First-principles data

r²SCAN run on Ba1 Ga1 Pd1 (P4/nmm, #129) finished: energy of formation = -0.65 eV/atom
AM05 run on KZrAsO5 (C2/c) finished: energy of formation = -2.19 eV/atom